DFT results

| formula | case | theory | remark | shortest lattice parameter of the pseudocubic cell [angstrom] | intermediate pseudocubic lattice parameter [angstrom] | maximum pseudocubic lattice parameter [angstrom] |
|---|---|---|---|---|---|---|
| layer-doped antipolar Pbca ZrO<sub>2</sub> (6.25% Si on a cation basis, filling in turn neighboring cation planes whose normal is the polar phase's b axis) | fully relaxed Zr<sub>30</sub>Si<sub>2</sub>O<sub>64</sub> supercell | PBEsol | not checked against measurements | 5.009 | 5.065 | 5.211 |